Calculated properties

monoclinic ordered HfZr0.25Ti0.75O in Cm, #8, +1.6% biaxial strain in the (010) plane, other dimensions held / r²SCAN / ⟨d_NN⟩: 2.248 angstrom / min. O–1NN distance: 2.179 angstrom / longest center-to-vertex distance in the O coordination polyhedron: 2.372 angstrom
trigonal NaCaScF6 in P3, #143 / GGA-PBEsol / V/N: 11.2 Å³/atom
CuInSnTe4 in I-4 / r²SCAN (remark: doubtful) / electron effective mass: 0.10 m_e
CaVSe3 in Pnma / GGA-PBEsol / V/N: 20.9 Å³/atom
HfS in P63/mmc / GGA-PBEsol / C13: 103.7 GPa / C33: 318.8 GPa / C44: 175.8 GPa / polycrystalline Poisson's ratio ν (Hill average): 0.239 / longitudinal acoustic velocity (polycrystalline average): 5.335 km/s / polycrystalline transverse sound velocity: 3.126 km/s
rhombohedral Co2Pt5Ru3Si5 in R3m, #160 / GGA-PBEsol / electronic density of states near the Fermi level (within about 0.4 eV): 0.906 states/eV per atom
Pb6CdSe7 in I4/mmm / GGA-PBEsol / hole effective mass (harmonic mean over directions): 0.149 m_e
δ-AuSn, +1.5% uniaxial strain along [0001] / PBEsol+D3(BJ)+SOC / calculated E_g: 0.00 eV; vs experiment: unstrained AuSn (B8_1, P63/mmc): band gap = 0 eV (a metal, no gap)
V2CTe in P63/mmc / HSE / lowest optical phonon frequency at Γ (imaginary shown as negative): 65.82 cm^-1
HfSi3C2Ge2 in P-4m2 / WC / V/N: 15.1 Å³/atom
tetragonal CaCoNiGe2 in I-4m2, #119, -2% biaxial strain in the (001) plane / HSEsol / calculated E_g: 0.00 eV
monoclinic C14H10N2 in P2_1/c, #14 / rVV10 / calculated E_g: 2.48 eV
orthorhombic AgCu5Sn2 in Pmm2, #25 / mBEEF (remark: doubtful: it includes the strain energy of another functional's geometry) / formation energy from the elements: -0.01 eV per atom
tetragonal ordered Zn0.25Cd0.75S in I-42m, #121 / PET-OMat-S (machine-learned potential) / formation energy from the elements: -0.68 eV per atom
triclinic Ir4Pt6Ni2CuAu3 in P1, #1, at 1.5 GPa / HSE / electronic density of states near the Fermi level (within about 0.4 eV): 0.653 states/eV per atom
IrRu7 in Fm-3m / OFR2 / V/N: 13.5 Å³/atom
orthorhombic PtAu2Ag4 in Cmmm, #65 / GGA-PBEsol / formation energy from the elements: 0.02 eV per atom
V3Cr3Ge2 in R32 / GGA-PBEsol / formation energy from the elements: -0.34 eV per atom
rhombohedral Hf3Co4Al in R-3m, #166, on the lattice of Hf3Ru4Al / GGA-PBEsol (remark: doubtful: two programs disagree under PBEsol) / spin polarization around the Fermi energy: 46.64 %
monoclinic ZrMoSn2S8 in C2/m, #12 / GGA-PBEsol / V/N: 22.3 Å³/atom
Sn8GePb7 in P-4 / LAK / electronic density of states near the Fermi level (within about 0.4 eV): 0.155 states/eV per atom
monoclinic Mg3LuAl2N3O3 in C2/m, #12 / r²SCAN / G_Hill: 144.8 GPa / Young's modulus E in the Hill approximation: 347.1 GPa / polycrystalline Poisson's ratio ν (Hill average): 0.198 / longitudinal acoustic velocity (polycrystalline average): 8.349 km/s / polycrystalline transverse sound velocity: 5.123 km/s
monoclinic Ag2ZnSiSSe3 in Cm, #8, -1.2% biaxial strain in the (001) plane / PET-OMAD-S (machine-learned potential) / V/N: 22.4 Å³/atom
CuZr in Cm, -3% uniaxial strain along [001] / r²SCAN / V/N: 17.3 Å³/atom